Computed values

According to TASK, a Si dangling bond (three Si back bonds) near the interface of Al2O3/SiO2/Si(001) (at a depth of 0.7 Å in Si, measured from interface 4 between its lower (001) face and SiO2) (remark: one site in one model; one charge is only metastable; the same calculation in HSE06 failed its lab check) has a trap energy E_T − E_V for the +1/0 transition, referenced to the Si valence band of -0.32 eV. At the B3LYP-D4/C-PCM level, the first transition state in the aqueous cleavage of the In-O bond of In(OH)2(H2O)-OIn(OH)2(H2O) (a cluster model of In2O3) by HF2⁻ with NH4⁺ (3 further explicit waters, etchant at 1 mol/L, its parts already together, a path on which the metal first binds the new group; at this point: In-F forms) shows an In–O_LG distance (LG: leaving group) of 2.120 Å, a magnitude of the unstable-mode frequency of 67 cm-1, a r(In–F, forming) of 2.842 Å and an angle of the bond being formed to the leaving-group bond of 64 degrees. At the ωB97M-V/SMD//B3LYP-D4 with 12 explicit outer waters level, [SbF2(OH)3]²⁻(aq) (roughly square pyramidal, singlet) (remark: a species often fell apart among outer waters) shows a summed IAO partial charge of the outer waters of -0.69 e. According to HSE06 (partly with r2SCAN force constants) + T-matrix, C(Si) in zinc blende GeSi (F-43m, No. 216) (ordered approximant, zero net defect charge) (remark: not checked against measurements; the real, disordered material conducts heat much less well) has a ν_res for phonon scattering of 4.8 THz. At the r2SCAN level, an O atom (bonded to 1 In, 2 Ga and 1 Zn; 3.16 Å from the defect) at interstitial H (charge -1; as a hydroxyl; nearest metals Ga at 2.3 Å, In at 2.6 Å, In at 2.7 Å, Ga at 2.7 Å and In at 2.9 Å) in amorphous multicomponent oxide with In, Ga and Zn cations in a mole ratio of 2:2:1 (remark: such values missed their lab check; a learned potential made the glass; the structure isn't a minimum in HSE06; metals trap two of the electrons, and in HSE06 such forms are almost never as stable as charge +1) shows a C_Q(¹⁷O) of 2.75 MHz and a quadrupole asymmetry parameter η of 0.46. According to scalar-relativistic Hartree-Fock, an isolated neutral Zn–I atom pair (lowest state found, referenced to the free atoms) (remark: not checked against measurements) has an interaction energy at a separation of 0.7 Å of 759.0 eV, an interaction energy at a separation of 0.8 Å of 462.8 eV, an interaction energy at a separation of 0.9 Å of 282.0 eV, an interaction energy at a separation of 1 Å of 173.7 eV, an interaction energy at a separation of 1.1 Å of 109.4 eV and an interaction energy at a separation of 1.2 Å of 70.52 eV. At the r2SCAN level, tetragonal SnO2 (P42/mnm) with 6.25% of the Sn atoms replaced by Si (1.7×10²¹ cm⁻³) (regularly spaced neutral dopants, constrained to the pristine r2SCAN cell, no SO coupling) (remark: the same calculation in HSE06 missed its lab check) shows a computed bandgap shift upon doping, measured between the host-like band edges of -0.256 eV. At the LDA level, Al-substituted Pbca ZrO2 (antipolar orthorhombic), Al/(all cations) = 6.25%, compensating O vacancy site fraction = 1.56% (epitaxial constraint: polar phase (111), biaxial strain 0%, orientation of lowest energy for this phase, 1 SQS, Zr30Al2O63) (remark: not checked against measurements) shows a shortest axis of the pseudocubic unit cell of 4.999 Å, an intermediate pseudocubic lattice parameter of 5.028 Å and a largest pseudocubic lattice parameter of 5.180 Å. According to r2SCAN+rVV10, MoO2Cl2 adsorbed on a full inhibitor layer of (dimethylamino)trimethylsilane (bound by SiMe3(NMe2) + H* → SiC3H9* + C2H7N; 0.7 per nm²) on methylated amorphous SiO2 (a model of SiOCH), with 2.8 Si-CH3 and 1.4 OH per nm² (1.45 nm² cell) (remark: not checked against measurements; one patch of a glass that a learned potential made; the slab may have a lower form) has a molecular adsorption energy, E(surface + molecule) − E(surface) − E(molecule) of -0.47 eV. According to ωB97X-D3(BJ), gaseous BCl2(dmp)⁺ (doublet, cation of: dichloro(3-dimethylaminopropyl)borane) has a B partial atomic charge (Hirshfeld) of 0.15 e, a q_Hirshfeld per Cl atom of 0.00 e, a Hirshfeld charge on the 3-dimethylaminopropyl ligand of 0.85 e, a Hirshfeld N_α − N_β for the B atom of 0.12, a Hirshfeld spin population on each Cl atom of 0.09 and a Hirshfeld spin population on the 3-dimethylaminopropyl ligand of 0.70. According to optB88-vdW//PBE0-D3(BJ), the gas-phase reaction Pt(acac)2 → Pt(CH3C(O)CHCO)(acac) + CH3 (acac: acetylacetonate) (remark: not checked against measurements) has a ΔH_298K of reaction of 295.3 kJ/mol. At the r2SCAN level, Va(In) in indium(III) phosphide (N↑ − N↓ equivalent to 1 μB at q = -2 and 0 μB at q = -3) (remark: this method missed its lab check) shows a (2-/3-) defect level above the top of the valence band of 0.71 eV and a (2-/3-) defect level below the bottom of the conduction band of 0.32 eV.